Computed values

formula & case & theory & remark & result \\
\hline
the gas-phase reaction GaCl2(OiPr) → GaCl2(OH) + propene & - & CCSD(T)//PBE0-D3(BJ) & not checked against measurements & enthalpy of reaction at 298 K 58.9 kJ/mol \\
gas-phase reaction Ru(EtCp)(dmpd) + C6H5OH → Ru(OC6H5)(EtCp) + Hdmpd & second reactant: a molecular model of a phenolic hydroxyl; surface modeled: an oxidised carbon mask, or a resist; Hdmpd: 2,4-dimethyl-1,3-pentadiene, dmpd: 2,4-dimethylpentadienyl & PW6B95-D3(BJ)//ωB97X-D3(BJ) & not checked against measurements; the new group bends back onto the metal, which a surface may not allow & ΔH_rxn at 298 K 135.5 kJ/mol \\
gas-phase reaction SnCl4 + N2H4 → Sn(NH2NH)Cl3 + HCl & - & CCSD(T)//ωB97X-D3(BJ) & - & ΔH_rxn at 298 K 59.7 kJ/mol \\
gas-phase reaction Mo((CH3)3CN)2Cl2 → Mo((CH3)3CN)(NH)Cl2 + CH3C(CH2)CH3 & - & rev-vdW-DF2//PBE0-D3(BJ) & not checked against measurements & enthalpy of reaction at 298 K 98.6 kJ/mol \\
gas-phase reaction SiMe3(NEt2) → SiHMe3 + EtN=CHMe & - & ωB97M(2)//PBE0-D3(BJ) & not checked against measurements & enthalpy of reaction at 298 K 126.8 kJ/mol \\
the gas-phase reaction CH3C(O)OH + Si(NH2)4 → NH3 + Si(NH2)3(OC(O)(CH3)) & second reactant: a molecular model of an amino group; surface modeled: silicon nitride & r2SCAN-D4//ωB97X-D3(BJ) & not checked against measurements & ΔH_rxn at 298 K -46.6 kJ/mol \\
the gas-phase reaction Cu(hfac)(vtms) + H2O → Cu(OH)(vtms) + Hhfac & hfac: hexafluoroacetylacetonato, vtms: vinyltrimethylsilane & ωB97M(2)//PBE0-D3(BJ) & not checked against measurements & enthalpy of reaction at 298 K 127.0 kJ/mol \\
gas-phase reaction Nb(NMe2)5 → NbH(NMe2)4 + MeN=CH2 & - & ωB97M(2)//PBE0-D3(BJ) & not checked against measurements & enthalpy of reaction at 298 K 160.1 kJ/mol \\
gas-phase reaction BiI3 + H2O → BiI2(OH) + HI & - & CCSD(T)//PBE0-D3(BJ) & not checked against measurements & enthalpy of reaction at 298 K 98.3 kJ/mol \\
the gas-phase reaction AlH2(acac) → AlH(CH3C(O)CHC(CH2)O) + H2 & acac: acetylacetonate & ωB97M(2)//PBE0-D3(BJ) & the same calculation in ωB97M-V missed its lab check & enthalpy of reaction at 298 K 115.3 kJ/mol \\
the gas-phase reaction Al(CH3)Br2 → Al(CH3)Br + Br & - & CCSD(T)//PBE0-D3(BJ) & not checked against measurements & enthalpy of reaction at 298 K 425.6 kJ/mol \\
gas-phase reaction Al(CH3CH(CH3)O)Cl2 → Al(CH3CHO)Cl2 + CH3 & - & optB88-vdW//PBE0-D3(BJ) & not checked against measurements & enthalpy of reaction at 298 K 343.4 kJ/mol \\
the gas-phase reaction Ge(hmds)2 + H2O → Ge(hmds)(OH) + SiMe3(NHSiMe3) & hmds: bis(trimethylsilyl)amido & ωB97M(2)//PBE0-D3(BJ) & not checked against measurements & enthalpy of reaction at 298 K -46.6 kJ/mol \\
gas-phase reaction SiH2Me2 + H2O → SiHMe2(OH) + H2 & - & ωB97M-V//PBE0-D3(BJ) & - & enthalpy of reaction at 298 K -86.9 kJ/mol; ΔG_r at 298 K and 1 bar -82 kJ/mol; ΔG_r at 500 K and 1 bar -80 kJ/mol; ΔG_r at 700 K and 1 bar -78 kJ/mol \\
gas-phase reaction WCl5 + HCOOH → W(HCOO)Cl4 + HCl & - & CCSD(T)//ωB97X-D3(BJ) & the same calculation in ωB97M-V missed its lab check on transition metals' reaction enthalpies; strong spin-orbit coupling is left out & ΔH_rxn at 298 K -32.4 kJ/mol \\
gas-phase reaction InH2(OH) → InH + H2O & - & PBE0-D3(BJ) & not checked against measurements & enthalpy of reaction at 298 K 38.2 kJ/mol; entropy of reaction at 298 K and 1 bar 120 J/(mol K) \\